CoNiB2 in No. 11, uniaxial [001] strain of -2.4% | DFT (LDA) (remark: doubtful: the average over energy may be far from the value at the Fermi level itself, and can even change the other way) | density of electronic states g(E) within roughly 0.2 eV on either side of the Fermi level 0.461 states/eV per atom
TiPdSi2 in No. 11, (100) biaxial strain, ε = +2.4% | DFT-PBEsol | density of electronic states g(E) within roughly 0.2 eV on either side of the Fermi level 0.345 states/eV per atom | ΔE vs. the undeformed cell 8.655 meV/atom | mean biaxial stress (tension positive) 3.931 GPa
CsRb in P4/mmm, -2.4% biaxial strain in the (001) plane | AM05 | density of electronic states g(E) within roughly 0.2 eV on either side of the Fermi level 1.012 states/eV per atom | Fermi velocity averaged over the Fermi surface 4.798 10⁵ m/s
ThPb in No. 221 | r2SCAN+SOC | density of electronic states g(E) within roughly 0.2 eV on either side of the Fermi level 1.289 states/eV per atom